## gaseous InF(NH2)2⁺, doublet, cation of: diamidofluoroindium
ωB97X-D3(BJ) results
minimum Hirshfeld-partitioned net spin population of an NH₂ ligand: 0.01
maximum spin population on an individual amido ligand from Hirshfeld analysis: 0.97

## gaseous SnF(NH2)3⁺, doublet, cation of: triamidofluorotin
ωB97X-D3(BJ) results
minimum Hirshfeld-partitioned net spin population of an NH₂ ligand: 0.01
maximum spin population on an individual amido ligand from Hirshfeld analysis: 0.95

## gaseous GeF2(NH2)2⁺, doublet, cation of: diaminodifluorogermane
ωB97X-D3(BJ) results
minimum Hirshfeld-partitioned net spin population of an NH₂ ligand: 0.04
maximum spin population on an individual amido ligand from Hirshfeld analysis: 0.92